CuAgAl<sub>2</sub>O<sub>4</sub> [P2/m] by PBEsol+U (remark: doubtful: it includes the strain energy of another functional's geometry) => energy of mixing from CuAlO2 and AgAlO2 in the R-3m structure 15.84 meV/atom